TiSeTe (P3m1, No. 156), on the lattice of MnSeTe by r2SCAN+rVV10 -> mean distance to the nearest neighbour 2.617 Å, mean distance from the Ti site to its 6 nearest neighbours 2.655 Å
MgRhPtAu (Pmmm, No. 47) by r2SCAN -> density 13.95 g/cm³, mean distance to the nearest neighbour 2.776 Å, lattice constant a 3.900 Å, lattice constant b 3.953 Å, lattice constant c 4.009 Å, mean distance from the Mg site to its 12 nearest neighbours 2.796 Å